Simulation summary

crystal & space group & functional & remark & result \\
\hline
Rh2CuPb & Fm-3m & DFT-HSE06 & - & volume per atom 15 Å³/atom \\
rhombohedral ScMnFe3Co & No. 160 & DFT-r2SCAN & - & volume per atom 14 Å³/atom \\
Na2BiSbSe4 & P2/m & DFT-r2SCAN & doubtful & orientationally averaged effective hole mass (harmonic average) 0.785 m_0 \\
monoclinic Sc2Si2Se7 & No. 12 & DFT-r2SCAN & - & average distance from the Se site to its first coordination shell 2.265 Å \\
rhombohedral In3GaAsSb3 & No. 160 & DFT-PBEsol & - & Hill shear modulus 23.15 GPa; isotropic Young's modulus in the Voigt–Reuss–Hill (VRH) scheme 59.65 GPa; second-order elastic constant C11 80.82 GPa; second-order elastic constant C12 31.54 GPa; second-order elastic constant C13 27.10 GPa; second-order elastic constant C33 89.77 GPa \\
hexagonal Zr3Cu3SiGe2 & No. 189 & r²SCAN+D3(BJ) & - & DOS within ~0.2 eV of EF 0.503 states/eV per atom \\
tetragonal SrMgAu5 & No. 119 & PET-MAD-S 1.6 (machine-learned potential) & without LO-TO splitting & highest optical phonon frequency at Γ 267 cm⁻¹ \\
NbMo5 & Cmmm & DFT-HSE06 & - & DOS within ~0.2 eV of EF 0.410 states/eV per atom; Hill shear modulus 127.9 GPa; isotropic Young's modulus in the Voigt–Reuss–Hill (VRH) scheme 331.5 GPa; νH 0.296; longitudinal wave velocity of the polycrystalline aggregate 6.622 km/s; transverse acoustic velocity vT in polycrystalline form 3.566 km/s \\